Computed values

DFT-r2SCAN gives AgCuZnGeTe₄ (I4̄) a shear modulus of 22 GPa and a Young's modulus of 57 GPa.

DFT-PBEsol predicts that Y₄Ge₃ (I4̄3d) has a density of 5.71 g/cm³, an energy above competing phases of -10 meV/atom and a states at Fermi level of 0.09 per eV per atom.